Computed values

compound	space group	theory	result
NaFeMo2O8	C2/c	r²SCAN+U	one-dimensional rms displacement of Na atoms at 298 K 0.149 angstrom; one-dimensional rms displacement of Fe atoms at 298 K 0.094 angstrom; one-dimensional rms displacement of Mo atoms at 298 K 0.094 angstrom; one-dimensional rms displacement of O atoms at 298 K 0.130 angstrom
InMg2AgSe4	Cm, No. 8	r²SCAN+rVV10	one-dimensional rms displacement of Ag atoms at 298 K 0.220 angstrom; one-dimensional rms displacement of Mg atoms at 298 K 0.144 angstrom; one-dimensional rms displacement of In atoms at 298 K 0.141 angstrom; one-dimensional rms displacement of Se atoms at 298 K 0.144 angstrom
SrBa5O6	C2/m, No. 12	r²SCAN	one-dimensional rms displacement of Ba atoms at 298 K 0.096 angstrom; one-dimensional rms displacement of Sr atoms at 298 K 0.092 angstrom; one-dimensional rms displacement of O atoms at 298 K 0.113 angstrom
Au4Tl2S3	Pmmn, No. 59	r²SCAN	one-dimensional rms displacement of Tl atoms at 298 K 0.202 angstrom; one-dimensional rms displacement of Au atoms at 298 K 0.141 angstrom; one-dimensional rms displacement of S atoms at 298 K 0.156 angstrom
BaCoP2O8	R-3, No. 148	r²SCAN+U	one-dimensional rms displacement of Ba atoms at 298 K 0.103 angstrom; one-dimensional rms displacement of Co atoms at 298 K 0.062 angstrom; one-dimensional rms displacement of P atoms at 298 K 0.066 angstrom; one-dimensional rms displacement of O atoms at 298 K 0.087 angstrom
B33 TiNi	Cmcm	r²SCAN	one-dimensional rms displacement of Ti atoms at 298 K 0.078 angstrom; one-dimensional rms displacement of Ni atoms at 298 K 0.083 angstrom
NiAs-type MnTe	-	r²SCAN+rVV10	one-dimensional rms displacement of Mn atoms at 298 K 0.124 angstrom; one-dimensional rms displacement of Te atoms at 298 K 0.100 angstrom
orthorhombic SiP2	Pnma, No. 62	r²SCAN+rVV10	one-dimensional rms displacement of Si atoms at 298 K 0.100 angstrom; one-dimensional rms displacement of P atoms at 298 K 0.103 angstrom
MoPt2-type Pt2W	-	r²SCAN	one-dimensional rms displacement of W atoms at 298 K 0.054 angstrom; one-dimensional rms displacement of Pt atoms at 298 K 0.054 angstrom
Ba2YAlO5	P21/c	r²SCAN	one-dimensional rms displacement of Ba atoms at 298 K 0.092 angstrom; one-dimensional rms displacement of Y atoms at 298 K 0.069 angstrom; one-dimensional rms displacement of Al atoms at 298 K 0.067 angstrom; one-dimensional rms displacement of O atoms at 298 K 0.102 angstrom
RuMgO4	P2/c, No. 13	r²SCAN	one-dimensional rms displacement of Mg atoms at 298 K 0.076 angstrom; one-dimensional rms displacement of Ru atoms at 298 K 0.058 angstrom; one-dimensional rms displacement of O atoms at 298 K 0.078 angstrom
CuSr2Te2F2	P-4m2, No. 115	r²SCAN	one-dimensional rms displacement of Sr atoms at 298 K 0.122 angstrom; one-dimensional rms displacement of Cu atoms at 298 K 0.127 angstrom; one-dimensional rms displacement of Te atoms at 298 K 0.118 angstrom; one-dimensional rms displacement of F atoms at 298 K 0.122 angstrom
MnGaTeO6	C2/c	r²SCAN+U	one-dimensional rms displacement of Mn atoms at 298 K 0.064 angstrom; one-dimensional rms displacement of Ga atoms at 298 K 0.068 angstrom; one-dimensional rms displacement of Te atoms at 298 K 0.054 angstrom; one-dimensional rms displacement of O atoms at 298 K 0.072 angstrom
low-temperature tetragonal NiLa2O4	-	r²SCAN+U	one-dimensional rms displacement of La atoms at 298 K 0.074 angstrom; one-dimensional rms displacement of Ni atoms at 298 K 0.073 angstrom; one-dimensional rms displacement of O atoms at 298 K 0.096 angstrom
In2(HPO3)3	P63/m	r²SCAN	one-dimensional rms displacement of In atoms at 298 K 0.110 angstrom; one-dimensional rms displacement of H atoms at 298 K 0.182 angstrom; one-dimensional rms displacement of P atoms at 298 K 0.106 angstrom; one-dimensional rms displacement of O atoms at 298 K 0.139 angstrom
Sc2Cs3Cl9	R-3c, No. 167	r²SCAN+rVV10	one-dimensional rms displacement of Cs atoms at 298 K 0.158 angstrom; one-dimensional rms displacement of Sc atoms at 298 K 0.124 angstrom; one-dimensional rms displacement of Cl atoms at 298 K 0.149 angstrom